Simulation summary

HfZrTi2O8 (P-1) by PBE0 -> calculated band gap 4.50 eV
GeBi2Te4 (R3m), nanosheet, 1 monolayer by vdW-DF-C09 (remark: doubtful: it includes the strain energy of another functional's geometry) -> energy of formation -0.13 eV per atom
TaNbAsP (Imm2), (100) surface, 10.1 Å film by DFT-PBE (remark: doubtful: it includes the strain energy of another functional's geometry) -> surface energy 2.38 J/m²
NbWO4(010) (Cmmm), slab thickness = 7.0 Å by DFT-PBE -> work function 5.37 eV